DFT results

Crystal; Space group; System; Functional; Density of states within about 0.4 eV of the Fermi energy [states/eV per atom]; Defect–defect interaction energy (negative if attractive) [eV]
tetragonal Sc2PdPt8Bi; I4/mmm; middle dopant pair; PBEsol; 0.512; 0.008